compound	case	theory	remark	energy relative to the polar o-phase (Pca2_1) [meV per formula unit]
tetragonal P42/nmc phase of ZrO₂ with Si on 6.25% of the cation sublattice and charge-uncompensated vacancies on 3.12% of the O sublattice	stress-free, one quasi-random Zr30Si2O62 cell	LDA	the same calculation in r2SCAN+rVV10 missed its lab check	-34.0
antipolar orthorhombic (Pbca) HfO2 with Al on 3.12% of the cation sites and Ta on 3.12% of the cation sites	stress-free, one quasi-random Hf30AlTaO64 cell	r²SCAN	not checked against measurements	-9.5